Calculated properties

formula	symmetry	system	functional	calculated bandgap energy [eV]	lab value
SnAl2HfO6	R3, #146	-	vdW-DF-cx	2.75	-
ordered AlAs0.25P0.75	P-43m, #215	-	GW (G0W0@PBE)	1.92	-
In3P2Sb	P3m1	-2% biaxial strain in the (0001) plane	HSE06	0.00	-
beta-silicon nitride	P63/m, #176	+1.5% biaxial strain in the (0001) plane	HSE06@PBE	5.76	unstrained Si3N4 (amorphous): band gap = 5.0 eV (298 K)
tetragonal lanthanum oxychloride	-	+1.5% biaxial strain in the (001) plane	HSE06@PBE	6.55	-
BiSBr (bismuth sulfobromide)	-	two-dimensional crystal, +0.75% biaxial strain in its plane	HSEsol	2.14	-
CaBaTi2O6	Pmm2, #25	-	PBE	2.05	-
Na2Be3S4	P-6m2, #187	+2.4% biaxial strain in the (0001) plane	HSE06@PBE	3.55	-